Simulation summary

CaMg2GaN3 [Imm2]; r²SCAN; largest coupling k² of a plate's longitudinal thickness vibration 1.5 %; largest longitudinal piezoelectric strain coefficient d 4.3 pC/N; largest longitudinal piezoelectric stress coefficient 0.58 C/m²; largest longitudinal piezoelectric voltage coefficient g 36.5 mV m/N; hydrostatic piezoelectric coefficient 0.4 pC/N; largest piezoelectric shear coefficient of any cut 10.1 pC/N
S2I2 [C2]; r²SCAN; largest coupling k² of a plate's longitudinal thickness vibration 45.3 %; largest longitudinal piezoelectric strain coefficient d 89.3 pC/N; largest longitudinal piezoelectric stress coefficient 0.99 C/m²; largest longitudinal piezoelectric voltage coefficient g 520.4 mV m/N; hydrostatic piezoelectric coefficient 115.4 pC/N; largest piezoelectric shear coefficient of any cut 162.2 pC/N